First-principles data

PBEsol predicts that AlN (aluminium nitride) (P42/mnm) (+3% uniaxial strain along [110]) has an energy relative to the unstrained cell of 8.687 meV/atom and a uniaxial stress, positive in tension of 8.631 GPa.
PBEsol predicts that MgCd3Hg2Te6 (P3m1) (+2.4% uniaxial strain along [1-100]) has an energy relative to the unstrained cell of 2.337 meV/atom and a uniaxial stress, positive in tension of 0.926 GPa.
MEAM (force field) predicts that Pd4Ni (I4/mmm) (+1% uniaxial strain along [110]) has an energy relative to the unstrained cell of 0.422 meV/atom and a uniaxial stress, positive in tension of 0.977 GPa.
PBEsol gives Ga2Se2Te (I41md) (-1% uniaxial strain along [001]) an energy relative to the unstrained cell of 0.326 meV/atom and a uniaxial stress, positive in tension of -0.371 GPa.
OFR2 predicts that baddeleyite-type hafnium dioxide (+3% uniaxial strain along [001], other dimensions held) has an energy relative to the unstrained cell of 8.890 meV/atom and a uniaxial stress, positive in tension of 8.976 GPa.
SevenNet-l3i5+D3(BJ) (machine-learned potential) gives MgAg2SnSe4 (I-42m) (+0.5% biaxial strain in the (100) plane) an energy relative to the unstrained cell of 0.111 meV/atom and a mean in-plane stress, positive in tension of 0.135 GPa.
PBEsol gives w-BN (P63mc) (-2.4% uniaxial strain along [11-20]) an energy relative to the unstrained cell of 10.40 meV/atom and a uniaxial stress, positive in tension of -23.98 GPa.
rev-vdW-DF2 predicts that γ-indium(II) selenide (-2.4% uniaxial strain along [11-20], other dimensions held) has an energy relative to the unstrained cell of 3.776 meV/atom and a uniaxial stress, positive in tension of -1.599 GPa.
WC predicts that Sc4PSe3 (Pm-3m) (-2% biaxial strain in the (111) plane) has an energy relative to the unstrained cell of 7.175 meV/atom and a mean in-plane stress, positive in tension of -2.916 GPa.
LDA gives TiCo2Ge (Fm-3m) (-1% biaxial strain in the (110) plane) (remark: doubtful) an energy relative to the unstrained cell of 2.680 meV/atom and a mean in-plane stress, positive in tension of -3.600 GPa.
LDA gives wurtzite gallium(III) phosphide (+3.6% biaxial strain in the (10-10) plane) an energy relative to the unstrained cell of 29.45 meV/atom and a mean in-plane stress, positive in tension of 6.219 GPa.
r²SCAN+D4 predicts that MgCdSeS (Pmm2) (-2.25% biaxial strain in the (001) plane, other dimensions held) has an energy relative to the unstrained cell of 12.27 meV/atom and a mean in-plane stress, positive in tension of -4.556 GPa.
r2SCAN gives ordered Zn0.5Hg0.5Te (P3m1) (+3% biaxial strain in the (11-20) plane, other dimensions held) an energy relative to the unstrained cell of 17.35 meV/atom and a mean in-plane stress, positive in tension of 2.694 GPa.
LDA gives rock-salt CaO (Fm-3m) (+1.8% shear strain between [110] and [001]) an energy relative to the unstrained cell of 1.087 meV/atom and a shear stress of 1.471 GPa.
MACE-MPA-0 (machine-learned potential) predicts that Cd2HgSe3 (Cc) (+1.5% biaxial strain in the (001) plane, other dimensions held) has an energy relative to the unstrained cell of 3.763 meV/atom and a mean in-plane stress, positive in tension of 1.281 GPa.
WC gives TiSiC2 (R3m) (+1% uniaxial strain along [0001]) an energy relative to the unstrained cell of 1.180 meV/atom and a uniaxial stress, positive in tension of 3.272 GPa.
PBEsol+D3(BJ) predicts that ZnAsS3 (C2/m) (+1.5% biaxial strain in the (001) plane, other dimensions held) has an energy relative to the unstrained cell of 3.826 meV/atom and a mean in-plane stress, positive in tension of 2.244 GPa.
MACE-MPA-0 (machine-learned potential) gives V2MoO8 (Cmm2) (+2% uniaxial strain along [100], other dimensions held) an energy relative to the unstrained cell of 4.219 meV/atom and a uniaxial stress, positive in tension of 4.747 GPa.
r2SCAN predicts that CdZnSeTe (R3m) (+0.8% biaxial strain in the (10-10) plane) has an energy relative to the unstrained cell of 0.780 meV/atom and a mean in-plane stress, positive in tension of 0.659 GPa.
HSE06 gives Cu2SnS3 (dicopper tin trisulfide) (Imm2) (+2% biaxial strain in the (001) plane, other dimensions held) an energy relative to the unstrained cell of 7.036 meV/atom and a mean in-plane stress, positive in tension of 2.669 GPa.
PET-OMat-S (machine-learned potential) predicts that MgPb2SnS4 (P2/m) (+2.4% uniaxial strain along [100], other dimensions held) has an energy relative to the unstrained cell of 3.662 meV/atom and a uniaxial stress, positive in tension of 1.971 GPa.
PBEsol gives BeTe (beryllium telluride) (F-43m) (+2.4% biaxial strain in the (110) plane) an energy relative to the unstrained cell of 9.954 meV/atom and a mean in-plane stress, positive in tension of 3.087 GPa.
PET-OMat-S+D3(BJ) (machine-learned potential) gives ScInS3 (P21/m) (+0.75% uniaxial strain along [010]) an energy relative to the unstrained cell of 0.347 meV/atom and a uniaxial stress, positive in tension of 0.611 GPa.
PBE0+SOC predicts that Ga2Al5P4Sb3 (R3m) (+4.5% biaxial strain in the (11-20) plane, other dimensions held) has an energy relative to the unstrained cell of 49.02 meV/atom and a mean in-plane stress, positive in tension of 6.649 GPa.
optB88-vdW gives ordered ZnS0.5Se0.5 (R3m) (-1% biaxial strain in the (0001) plane) an energy relative to the unstrained cell of 1.759 meV/atom and a mean in-plane stress, positive in tension of -1.197 GPa.
GAM predicts that ringwoodite (dimagnesium silicate) (+3% uniaxial strain along [111], other dimensions held) has an energy relative to the unstrained cell of 8.867 meV/atom and a uniaxial stress, positive in tension of 9.847 GPa.
r2SCAN predicts that zinc-blende aluminium antimonide (-2% biaxial strain in the (111) plane) has an energy relative to the unstrained cell of 9.509 meV/atom and a mean in-plane stress, positive in tension of -2.654 GPa.
PET-OMat-S+D3(BJ) (machine-learned potential) gives Sr4Sb2O (I4mm) (+2.4% biaxial strain in the (001) plane, other dimensions held) an energy relative to the unstrained cell of 11.17 meV/atom and a mean in-plane stress, positive in tension of 2.346 GPa.
MACE-MPA-0+D3(BJ) (machine-learned potential) gives chalcopyrite CdSnAs2 (I-42d) (+1.6% biaxial strain in the (110) plane) an energy relative to the unstrained cell of 3.333 meV/atom and a mean in-plane stress, positive in tension of 1.179 GPa.
PBEsol predicts that SiO2 (silicon dioxide) (C2) (-2.4% biaxial strain in the (010) plane, other dimensions held) has an energy relative to the unstrained cell of 4.301 meV/atom and a mean in-plane stress, positive in tension of -1.817 GPa.
PBEsol gives Hf2N2S (P-3m1) (+2.25% uniaxial strain along [0001], other dimensions held) an energy relative to the unstrained cell of 5.575 meV/atom and a uniaxial stress, positive in tension of 5.929 GPa.
rigid-ion Morse (force field) predicts that Sc2ZnSnO6 (R3) (+1% uniaxial strain along [0001]) has an energy relative to the unstrained cell of 0.766 meV/atom and a uniaxial stress, positive in tension of 2.136 GPa.